Calculated properties

Compound, Space group, Method, Result
tetragonal YHfTiRh3, I4/mmm, SevenNet-0 (machine-learned potential), highest zone-centre vibration of the computed cell 189.0 cm⁻¹; energy of mixing from YHf2Rh3 and YTi2Rh3 in the P4/mmm structure 6.034 meV/atom
orthorhombic Cd3HgAs8, C222, PET-OMat-S (machine-learned potential), highest zone-centre vibration of the computed cell 243.2 cm⁻¹; energy of mixing from CdAs2 and HgAs2 in the I4122 structure 2.553 meV/atom